Computed values

- MgZnO2 (R-3m): PBEsol+D3 (remark: doubtful: the pseudopotential, basis or grid may have caused an error) ΔE relative to Cm -98.57 meV per atom